| compound | space group | case | functional | remark | result | measured |
|---|---|---|---|---|---|---|
| Ag2CoSn | No. 225 | - | PBE | doubtful: the run may have ended in a false, metastable or unconverged electronic or spin state | density of states within about 0.2 eV of the Fermi level 0.798 states/eV per atom; mean Fermi velocity 3.419 10⁵ m/s; spin polarisation near the Fermi level -62.57 %; largest spin moment on one atom 1.588 μB | - |
| CoCu | No. 187 | +1.6% equibiaxial strain in (10-10) | PBE | - | net moment 0.80 μB per atom | - |
| Cd2Zn6S5Se3 | P3m1 | +0.5% biaxial strain in the (11-20) plane | Stillinger-Weber (force field) | - | volume 22.2 Å³ per atom | - |
| IrCo2PdSi4 | No. 6 | - | PBE | - | density of states within about 0.2 eV of the Fermi level 0.274 states/eV per atom | - |
| ideal beta-cristobalite GeO2 | No. 227 | - | PBEsol+D3(BJ) | - | energy of formation -1.45 eV per atom | GeO2 (hexagonal, P3121): formation enthalpy = -132.2 kcal/mol (298 K) |
| Nb6Mn3Ni3C2 | No. 44 | - | PBE | - | largest spin moment on one atom 0.750 μB | - |
| CdSnAs2 | I-42d | on the lattice of CdGeAs2 | PET-OMat-S (machine-learned potential) | - | lowest optical phonon at the zone centre (negative if imaginary) 14.31 cm⁻¹ | - |
| TiVO4 | No. 119 | - | PET-OMat-S (machine-learned potential) | without LO-TO splitting | top optical phonon 597 cm⁻¹ | - |
| CsCl-type LaHg | - | - | revPBE | - | density of states within about 0.2 eV of the Fermi level 1.453 states/eV per atom; mean Fermi velocity 3.219 10⁵ m/s | - |
| Cs2YAgF6 | No. 225 | +4.5% equibiaxial strain in (110) | PBE | - | mean electronic relative permittivity 2.396; long-wavelength refractive index (mean over directions) 1.548 | - |
| Ca3MnIrO6 | No. 167 | - | PBE+U | - | volume 12.6 Å³ per atom | - |
| LaYIn2O6 | No. 156 | under 3 GPa | r2SCAN | - | change in volume -2.016 % | - |
| NaLiTa2O6 | No. 65 | - | MACE-MPA-0 (machine-learned potential) | - | bulk modulus 144 GPa | - |
| hexagonal LuFeO3 | No. 185 | - | PBE | doubtful | density of states within about 0.4 eV of the Fermi level 0.512 states/eV per atom; spin polarisation near the Fermi level -7.71 % | - |
| Ga5Al5C6As2 | No. 156 | +1% biaxial strain parallel to (0001), zero out-of-plane strain | PBEsol | - | mean distance to the nearest neighbour 2.088 Å; shortest distance from Ga to its first shell of neighbours 1.990 Å; longest distance from Ga to its first shell of neighbours 2.413 Å | - |
| Pb2NiWO6 | No. 225 | - | PBEsol | - | energy of formation -1.52 eV per atom | - |
| hexagonal GeSb4Te7 | - | -2.4% equibiaxial strain in (0001) | rVV10 | - | strain normal to the (0001) plane 2.588 % | - |
| LiAl3 | No. 194 | - | revPBE | doubtful | density of states within about 0.2 eV of the Fermi level 0.354 states/eV per atom | - |
| ordered Hf0.25Zr0.75O2 | No. 25 | +1.5% biaxial strain parallel to (010), zero out-of-plane strain | SevenNet-l3i5 (machine-learned potential) | - | energy relative to the unstrained cell 5.177 meV/atom; mean in-plane stress, positive in tension 4.532 GPa | - |
| thortveitite-type Y2Si2O7 | - | +1.6% biaxial strain parallel to (100), zero out-of-plane strain | MACE-MPA-0+D3(BJ) (machine-learned potential) | - | energy relative to the unstrained cell 5.780 meV/atom; mean in-plane stress, positive in tension 4.279 GPa | - |
| PtPdF8 | No. 5 | +1% uniaxial strain parallel to [100] | PBE | - | energy relative to the unstrained cell 0.056 meV/atom; uniaxial stress, positive in tension 0.205 GPa | - |
| zinc-blende GaAs | F-43m | -1% biaxial strain in the (001) plane | LDA | - | mean electron mass 0.03 electron masses | unstrained GaAs (zincblende, F-43m): electron mass = 0.065 m_e (300 K) |
| Ti | No. 225 | +1.6% uniaxial strain parallel to [110] | PBEsol | - | density 4.747 g/cm³; mean distance to the nearest neighbour 2.863 Å; shortest distance from Ti to its first shell of neighbours 2.863 Å; longest distance from Ti to its first shell of neighbours 2.913 Å; mean transverse strain -0.544 % | unstrained Ti (P63/mmc): density = 4.5 g/cm³ (wire) |
| ordered Al0.75In0.25P | No. 215 | P-43m atomic arrangement | PBE | - | volume 22.1 Å³ per atom | - |